Computed values

| Formula | Symmetry | System | Functional | Remark | Result |
|---|---|---|---|---|---|
| HfO2 | Pca21 | Sr on Hf's site, charge -1, spin 1/2, about C1 symmetry, nucleus: O with 1 O at 2.07 Å and 4 Hf at 2.18 to 2.32 Å, 2.07 Å from the atom with the most spin | DD-PBE0 on HSE06 geometries | this charge is never the stable one; the electron may be partly the host's own | isotropic ¹⁷O HFCC -71.9 MHz; anisotropic part b of the ¹⁷O hyperfine interaction (A∥ = a<sub>iso</sub> + 2b) -58.8 MHz; electric quadrupole interaction constant eQV_zz/h of O-17 -5.50 MHz; net spin within the atom's Voronoi cell 0.356 electrons |
| α-Al2O3 | R-3c | Ca on Al's site next to Zr on Al's site, charge +2, spin 1, about C1 symmetry, nucleus: O with 3 Al at 1.86 to 1.93 Å, 1 Ca at 2.14 Å and 1 O at 2.14 Å, 2.14 Å from the atom with the most spin | r2SCAN on HSE06 geometries | in a test radical the isotropic part was over 25% off the all-electron value | isotropic ¹⁷O HFCC -40.0 MHz; anisotropic part b of the ¹⁷O hyperfine interaction (A∥ = a<sub>iso</sub> + 2b) -32.4 MHz |